At the HSE06 ΔSCF on r2SCAN geometries level, an O atom (neighbours Ga at 1.87 Å (which has 4 O), Ga at 1.94 Å (6 O), Zn at 1.95 Å (4 O), Zn at 2.39 Å (5 O)) in amorphous indium gallium zinc oxide with an atomic ratio of In:Ga:Zn = 1:4:1 (defect-free, quenched sample 8) (remark: not checked against measurements; a learned potential made the glass) shows a XPS chemical shift ΔEb of the O 1s level relative to its mean in the defect-free film of -0.41 eV. According to rev-vdW-DF2, one hafnium atom incorporated on the silicon sublattice of ScSi at 0.4 Å below the scandium-terminated (010) face (axes c < a < b) (remark: this method missed its lab check on pure metals; run without spin, though it may be magnetic; reference state: run without spin, though it may be magnetic) has a seg. energy (ref. like site at depth 5.4 Å, negative favors this site) of -0.55 eV. According to ωB97M-V/SMD//B3LYP-D4, the third transition state in the aqueous cleavage of the Si-O bond of Si(OH)₃-OSi(OH)₂F (a cluster model of SiO₂) by water (3 further explicit waters, in pure water, associative path; at this point: Si-O breaks and H transfer) has a Wiberg bond order between the central Si and the leaving O of 0.37, an intrinsic atomic orbital (IAO) charge on the Si center of 1.88 e and a leaving O atom charge (IAO) of -0.94 e. At the r2SCAN with HSE06 band edges level, substitutional palladium on the aluminum site in Al7 In1 N8 in Cm (an ordered alloy, on the 2a site with 4 N neighbours at a mean 1.91 Å, with chemical potentials relative to the elements of -1.53 eV for Pd and -3.06 eV for Al) (remark: the defect may not keep this charge in a larger cell; an unsure finite-size correction; not checked against measurements) shows a formation energy in the +3 charge state with the Fermi level at the valence band maximum of 4.30 eV. At the r2SCAN molecular dynamics level, one impact of a neutral 50 eV Ar atom on adsorbate-free TiN(100) (incident at 55° from the normal, on a line that passes 1.89 Å from N at the top and 1.72 Å from Ti 0.2 Å below the top, slab at 0 K) (remark: not checked against measurements; one trajectory, not a mean) shows an exit energy of the reflected Ar of 21.06 eV, a retained energy fraction of reflected Ar of 42.1 %, an exit angle of the scattered Ar from the surface normal of 51 ° and an angle between the incoming and outgoing velocity vectors of the reflected argon of 74 °. At the harmonic transition-state theory on optB88-vdW//rev-vdW-DF2 level, the reaction Hf(CH3O)(MeCp)2(NH)* → Hf(MeCp)2(NH)* + CH3O* on Hf/N-terminated HfN(100) (remark: the same calculation in rev-vdW-DF2 missed its lab check on barriers; the barrier may be too low, as DFT didn't follow the whole path) shows a log10 of the forward rate constant in s⁻¹ at 200 °C of -1.1, a log10 of the forward rate constant in s⁻¹ at 300 °C of 1.3 and a log10 of the forward rate constant in s⁻¹ at 400 °C of 3.0. At the DD-PBE0 on HSE06 geometries level, the oxygen–carbon complex (O_N–C_N) in sinoite (disilicon dinitride oxide) (charge +1, spin 1/2, about C1 symmetry, nucleus: Si with 1 O at 1.62 Å, 2 N at 1.71 to 1.73 Å and 1 C at 1.82 Å, 1.82 Å from the atom with the most spin) shows an atomic spin population (Voronoi partitioning) of 0.013 electrons. According to HSE06 on r2SCAN geometries, an O atom (bonded to 4 In; 2.85 Å from the defect) at an O vacancy (charge 0; the missing O was bonded to 3 In and 1 Zn; nearest metals Zn at 1.6 Å, In at 2.0 Å, In at 2.0 Å, In at 2.9 Å and In at 3.1 Å) in amorphous In-Zn oxide (In:Zn = 1:1) (remark: such values missed their lab check; a learned potential made the glass) has an oxygen-17 quadrupolar coupling C_Q of 1.79 MHz. According to DFT-r2SCAN, the recoil ejection of AlF from the surface of surface obtained by adding 7.3 F atoms per nm² to bare Al(111) (kick along the outward normal to the group AlF as a whole with ligands that it shared with its neighbours, which has 7 Al-Al and 1 F-Al bonds to the surface and whose Al lies 4.69 Å below the highest atom, 0.83 nm² cell at 0 K) (remark: this method missed its lab check on differences between elements' cohesive energies) has an E_removal (neutral AlF to infinite separation, unrelaxed) of 4.17 eV. According to LC-ωPBE-D3(BJ)/SMD//B3LYP-D4, the aqueous oxidation of the Si-H bond of Si(SiH3)3-H (a cluster model of silicon) by HO2⁻ (4 further explicit waters, etchant at 1 mol/L, multistep oxidation) (remark: this method missed its lab check) has a ΔGRC relative to isolated reactants (T = 25 °C) of 31.8 kJ mol⁻¹, an activation free energy from the separated reactants to the first transition state (Si–O bond formation) at 25 °C of 43.7 kJ mol⁻¹, a G(adduct intermediate) − G(separated reactants) at 25 °C of 34.2 kJ mol⁻¹, a relative Gibbs energy of TS2 at 25 °C (forming H–O, breaking Si–H and O–O, separated reactants = 0) of 122.8 kJ mol⁻¹ and a Gibbs energy ΔG of the post-reactive complex relative to the reactants at infinite separation (25 °C) of -402.7 kJ mol⁻¹. At the ωB97M-V with measured sublimation enthalpies and rev-vdW-DF2's formation energy of the solid level, the reaction Co(CH2CHCH2)(CO)3(g) + 2 SiH3CH3(g) → CoSi2(s) + 5/2 C2H4(g) + 3 CO(g) + 7/2 H2(g) (remark: this method missed its lab check) shows an enthalpy of reaction at 298 K of 0.31 eV. At the r2SCAN+rVV10 level, charge-compensated Tm-doped tetragonal ZrO₂ (P42/nmc) with Tm on 6.25% of cation sites and vacancies on 1.56% of O sites (stress-free, one quasi-random Zr30Tm2O63 cell) shows a volume/cation of 33.63 Å3. According to r2SCAN+rVV10, the etch step (*Ge)2(*GeH)Ge(SH) + HF(g) + H2O(g) → (*Ge)2(*GeH)GeF + H2O(g) + H2S(g) (HF replacing SH, with H2O as the proton's relay) on (2×1)-reconstructed Ge(100) with SH/H-capped dimers (one of each per dimer), every SH on the same side of the row (at a site where one Ge atom starts bonded to S at 2.26, Ge at 2.45, Ge at 2.46, Ge at 2.50 Å, 1.28 nm² cell) (remark: this method missed its lab check on barriers) has an E(TS) − E(adsorbed state) of 1.09 eV, a transition state energy with respect to the separated reactants of -0.07 eV, an activation energy of the reverse reaction, measured from the adsorbed products of 0.09 eV and a highest overall barrier between any state and a later state, with the desorption step counted of 1.35 eV. According to optB88-vdW//rev-vdW-DF2, the reaction WCl* → W* + Cl* on Si-terminated tetragonal WSi2(112) precovered with 14.5 O per nm² (1.24 nm² cell) (remark: the same calculation in rev-vdW-DF2 missed its lab check on clean surfaces' barriers; the surface itself rearranges; the layer rearranges into a higher form than its reference, and a lower one may exist; an adsorbed state may be short-lived; the layer has a lower arrangement that the search missed; the barrier may be too high, as the path starts above the reactants' lowest state; may include a further rebuilding of the surface; no saddle, and the path may rise further) has a highest energy on the proposed pathway, referenced to products adsorbed on separate slabs of 1.99 eV. According to DFT-r2SCAN, an O atom (bonded to 2 Ga and 2 Zn; 3.00 Å from the defect) at an O vacancy holding one H (charge -1; as H on metal; the missing O was bonded to 1 In, 1 Ga and 2 Zn; nearest metals Zn at 1.9 Å, Zn at 2.0 Å, Ga at 2.0 Å, In at 2.2 Å and Zn at 2.8 Å) in amorphous indium gallium zinc oxide with an atomic ratio of In:Ga:Zn = 1:3:6 (remark: not checked against measurements; a learned potential made the glass; it may ionize in a larger cell; metals trap two of the electrons, and in HSE06 such forms are almost never as stable as charge +1; without the cell's charged background, about 0.2 eV higher per unit of positive charge; with the core hole its sign may differ) has an O 1s XPS binding energy shift (initial-state approximation) referenced to the mean of all O sites in the defect-free film of 0.42 eV and a ΔEB(O 1s, initial state) with respect to the same site in the defect-free cell of -0.06 eV. At the DFT-PBEsol level, polar orthorhombic (Pca21) Hf0.5Zr0.5O2 with Y on 3.12% of the cation sites and H on 1.56% of the anion sites (stress-free, one quasi-random Zr16Hf15YO63H cell, uniform polarization reversal through the tetragonal structure) (remark: not checked against measurements) shows a barrier height for polarization switching of 55.0 meV per formula unit, a ΔE between final and initial polarization states, E_final − E_initial, with dopants kept on their original sites of 7.4 meV per formula unit and a spontaneous polarisation along c, taken as half the switched charge of 52.4 μC/cm².